According to HSE06+D3, Se2S (C2) (+1% biaxial strain in the (010) plane) has a calculated lowest direct band-gap energy E_dir of 2.754 eV.
According to PBEsol, TiSiO4 (P2/c) has a static dielectric constant κ of 32.3. In experiments on Ti0.5Si0.5O2 (alloy), the static permittivity is 23 (sol-gel film calcined at 600 C, 0.5 kHz to 13 MHz, approximate).
According to LDA, Sr4Sc4In3Ga (I4mm) has a density of electronic states g(E) within roughly 0.4 eV on either side of the Fermi level of 0.803 states/eV per atom.
According to PBEsol+SOC, Be2CdHgSe4 (No. 82) has a cell volume per atom of 21.7 Å³/atom.
According to r2SCAN+D4, CsBiSeS (No. 8) (remark: doubtful: it includes the strain energy of another functional's geometry) has a formation energy of -0.92 eV per atom.
At the HSE06 level, Fr2RbH3 (No. 139) shows a calculated energy band gap of 3.06 eV.
According to HSE06+D3, AlSCl (No. 156) has a cell volume per atom of 24.0 Å³/atom.
According to MN15, ordered In0.5Al0.5N (No. 156) (at p = 2 GPa) has a calculated lowest direct band-gap energy E_dir of 3.768 eV. Experiment gives In0.5Al0.5N (alloy, wurtzite, P63mc) an optical gap of 2.56 eV (film, sputtered on sapphire, degenerate n-type 10^20-10^21 cm-3, Burstein-Moss shifted).
According to PET-MAD-S 1.6 (machine-learned potential), CaF2 (Fm-3m) has a direction-averaged lattice contribution to the thermal conductivity at 300 K of 8.658 W m-1 K-1 and a directionally averaged lattice thermal conductivity at 300 K without isotope scattering of 8.697 W m-1 K-1. Experimentally, it has a thermal conductivity of 9.71 W/(m K) (298 K).
According to PET-OMAD-S (machine-learned potential), CuGePS (R3m) has a cell volume per atom of 18.4 Å³/atom.
According to HSE06, Ir3Mg (No. 65) has a density of electronic states g(E) within roughly 0.2 eV on either side of the Fermi level of 0.554 states/eV per atom, an average electron speed at the Fermi level of 6.318 10⁵ m/s, a G_Hill of 149.9 GPa, an E_VRH of 381.3 GPa, a Poisson's ratio νH in the Hill approximation of 0.272 and a longitudinal sound velocity vl (polycrystalline) of 5.223 km/s.
According to MACE-MPA-0 (machine-learned potential), Mg4SnSb (No. 123) has a bulk modulus B of 40 GPa.